DFT results

When B2 TiNi (Pm-3m) is calculated with r²SCAN (remark: doubtful), the energy relative to the P4/nmm structure is -52.88 meV/atom.
We ran PET-OMat-S (machine-learned potential) on rocksalt zirconium monosulfide and found that its energy relative to the P4/nmm structure is 98.27 meV/atom.